Computed values

At the DFT-r2SCAN level, Al1 Cu1 Pt2 Sr1 (I4̄m2, No. 119) shows an absolute value of the nuclear quadrupole coupling constant of copper of 4.63 MHz, a maximum copper nuclear quadrupole resonance (NQR) frequency of 2.31 MHz, an EFG Vzz (Al) of -0.22 ×10²¹ V/m², a ηQ(Al) of 0.00, an absolute value of the nuclear quadrupole coupling constant of aluminum of 0.771 MHz and a maximum aluminum nuclear quadrupole resonance (NQR) frequency of 0.231 MHz.

According to r2SCAN+U+rVV10, C₇H₉CoNO₇ (P1̄, No. 2) has an absolute value of the nuclear quadrupole coupling constant of cobalt of 105 MHz and a maximum cobalt nuclear quadrupole resonance (NQR) frequency of 20.2 MHz.

At the r2SCAN+rVV10 level, Cl6 Hf1 In1 Rb1 (P3̄1c, No. 163) shows an absolute value of the nuclear quadrupole coupling constant of indium of 54.7 MHz, a maximum indium nuclear quadrupole resonance (NQR) frequency of 9.11 MHz, an EFG Vzz (Hf) of 1.45 ×10²¹ V/m², a ηQ(Hf) of 0.00, an absolute value of the nuclear quadrupole coupling constant of hafnium of 118 MHz and a maximum hafnium nuclear quadrupole resonance (NQR) frequency of 25.4 MHz.

At the r2SCAN+rVV10 level, Ba2ZnCl6 (P21/c) shows an absolute value of the nuclear quadrupole coupling constant of zinc of 9.10 MHz and a maximum zinc nuclear quadrupole resonance (NQR) frequency of 2.42 MHz.

According to DFT-r2SCAN, Ti2NbMo (Cmcm) has an absolute value of the nuclear quadrupole coupling constant of niobium of 40.2 MHz, a maximum niobium nuclear quadrupole resonance (NQR) frequency of 6.53 MHz, an EFG Vzz (Mo) of 10.2 ×10²¹ V/m², a ηQ(Mo) of 0.47, an absolute value of the nuclear quadrupole coupling constant of molybdenum of 5.42 MHz and a maximum molybdenum nuclear quadrupole resonance (NQR) frequency of 1.56 MHz.

At the r2SCAN+rVV10 level, Cl6 Na1 Nb1 Rb1 (P3̄1c, No. 163) shows an absolute value of the nuclear quadrupole coupling constant of sodium of 0.716 MHz, a maximum sodium nuclear quadrupole resonance (NQR) frequency of 0.362 MHz, an EFG Vzz (Nb) of 14.2 ×10²¹ V/m², a ηQ(Nb) of 0.03, an absolute value of the nuclear quadrupole coupling constant of niobium of 110 MHz and a maximum niobium nuclear quadrupole resonance (NQR) frequency of 18.3 MHz.

According to DFT-r2SCAN, SrNi2S3 (P41212) has an absolute value of the nuclear quadrupole coupling constant of nickel of 37.6 MHz and a maximum nickel nuclear quadrupole resonance (NQR) frequency of 19.7 MHz.

At the DFT-r2SCAN level, Ag1 F6 In1 Pb1 (P4₂nm, No. 102) shows an absolute value of the nuclear quadrupole coupling constant of indium of 65.5 MHz and a maximum indium nuclear quadrupole resonance (NQR) frequency of 10.2 MHz.